DFT results

Q: What does harmonic transition-state theory on optB88-vdW//rev-vdW-DF2 give for the reaction Ir(MeCp)(cod)* → Ir(cyclo[C(CH2)CHCHCHCH])(cod)* + H* on Ir(111) precovered with 5.6 CO per nm² (1.61 nm² cell, cod: 1,5-cyclooctadiene) (remark: the same calculation in rev-vdW-DF2 missed its lab check on clean surfaces' barriers; may be too fast, as any rise to the separated fragments isn't counted)?
A: The log₁₀ of the forward rate constant k_f (s⁻¹) at 200 °C is 4.9, the log₁₀ of the forward rate constant k_f (s⁻¹) at 300 °C is 6.3 and the log₁₀ of the forward rate constant k_f (s⁻¹) at 400 °C is 7.3.